Compound & Symmetry & Case & Theory & Result & observed \\
\hline
In3GaP4 & R3m & - & DFT (PBEsol) & unit-cell parameter a 4.076 angstrom; c-axis lattice parameter 40.03 angstrom; density 4.653 g/cc; ⟨d$_{NN}$⟩ 2.469 angstrom; mean P–neighbor distance (4 nearest neighbors) 2.499 angstrom & - \\
GeSe2 & - & sheet, two layers, turned 180°, Se over a deeper Se & PBE+D3(BJ) & unit-cell parameter a 3.589 angstrom; ⟨d$_{NN}$⟩ 2.568 angstrom; geometric thickness (center to center of the outermost atoms) 8.937 angstrom; centre-to-centre interlayer spacing 5.902 angstrom & - \\
SnGeSeTe & Pm & - & r²SCAN+rVV10 & unit-cell parameter a 4.721 angstrom; unit-cell parameter b 4.106 angstrom; c-axis lattice parameter 11.58 angstrom; density 5.888 g/cc; ⟨d$_{NN}$⟩ 2.702 angstrom; lattice angle β of the conventional cell 90.31 degrees & - \\
ordered AlSe$_{0.5}$S$_{0.5}$ & - & two-dimensional crystal, two layers, turned 180°, Se over S & PBE+D3(BJ) & unit-cell parameter a 3.636 angstrom; ⟨d$_{NN}$⟩ 2.385 angstrom; geometric thickness (center to center of the outermost atoms) 13.41 angstrom; centre-to-centre interlayer spacing 8.579 angstrom & - \\
CrPCl & - & two-dimensional crystal, two layers, parallel, P over Cl & rev-vdW-DF2 & unit-cell parameter a 3.465 angstrom; ⟨d$_{NN}$⟩ 2.352 angstrom; geometric thickness (center to center of the outermost atoms) 8.511 angstrom; centre-to-centre interlayer spacing 5.900 angstrom & - \\
Zr$_{2}$SO & P-6m2 & - & DFT (PBEsol) & unit-cell parameter a 3.206 angstrom; c-axis lattice parameter 6.541 angstrom; density 6.575 g/cc; ⟨d$_{NN}$⟩ 2.433 angstrom; mean Zr–neighbor distance (6 nearest neighbors) 2.471 angstrom & - \\
Sc2O3 & P-3m1 & - & DFT (PBEsol) & unit-cell parameter a 3.362 angstrom; c-axis lattice parameter 5.550 angstrom; density 4.215 g/cc; ⟨d$_{NN}$⟩ 2.097 angstrom; mean Sc–neighbor distance (7 nearest neighbors) 2.205 angstrom & Sc2O3 (Ia-3): density 3.9 g/cm³ \\
BiSbSeTe$_{2}$ & - & two-dimensional crystal & PBE+D3(BJ) & unit-cell parameter a 4.217 angstrom; ⟨d$_{NN}$⟩ 3.010 angstrom; geometric thickness (center to center of the outermost atoms) 7.180 angstrom & - \\